Compound & Space group & System & Theory & Result \\
\hline
ReMoO6 & P4/mmm & -2% biaxial strain in the (001) plane & GGA-PBEsol & electronic DOS in a window of about ±0.2 eV centered on the Fermi energy 0.145 states/eV per atom \\
ordered In$_{0.4}$Ga$_{0.4}$Al$_{0.2}$Sb & Imm2 & - & SevenNet-l3i5 (machine-learned potential) & modulus of rigidity (Hill average) 15.64 GPa; VRH-averaged elastic modulus E 40.67 GPa; polycrystalline Poisson's ratio ν (Hill average) 0.300; Vickers hardness predicted by an empirical model 2.362 GPa; longitudinal sound velocity v$_{l}$ (polycrystalline) 3.262 km s⁻¹; transverse wave speed c$_{T}$ in a polycrystalline solid 1.743 km s⁻¹ \\